## NbN (Fm-3m), at 9 GPa
PBE results
density of states at the Fermi level: 0.420 states/eV per atom
mean Fermi velocity: 9.048 10⁵ m/s

## PtPdGeSi (Pm)
PBE results
density of states at the Fermi level: 0.268 states/eV per atom

## ordered HgTe0.5S0.5 (R-3m), with the lattice vectors of Pb2TeS
PBE results
density of states at the Fermi level: 0.774 states/eV per atom

## Fe2Co3Ni3 (Pmmm)
optB86b-vdW results
density of states at the Fermi level: 0.888 states/eV per atom
spin polarisation near the Fermi level: -57.68 %
largest spin moment on one atom: 2.675 μB